Within r²SCAN+rVV10, polar Pca2₁ HfO2 with cation-site fractions of 9.38% Ga and 9.38% V (zero stress, single Hf26Ga3V3O64 SQS, single domain, axis 1 ∥ long axis, axis 3 ∥ P (fluorite reference)) (remark: not checked against measurements; uncertain, as one strain is very soft) is found to have a piezoelectric constant d31 of -14.0 pm/V, a piezoelectric constant d32 of -1.6 pm/V, a piezoelectric constant d15 of -13.5 pm/V and a piezoelectric constant d24 of 7.7 pm/V.
Within r²SCAN+rVV10, polar orthorhombic (Pca21) ZrO2 with Si on 3.12% of the cation sites and Ti on 3.12% of the cation sites (stress-free, one quasi-random Zr30SiTiO64 cell, single domain, axis 1 the long one and 3 along the polarization as counted from fluorite) (remark: not checked against measurements; the polar phase is strongly distorted) is found to have a piezoelectric constant d31 of 5.2 pm/V, a piezoelectric constant d32 of -6.9 pm/V, a piezoelectric constant d15 of -2.3 pm/V and a piezoelectric constant d24 of 19.8 pm/V.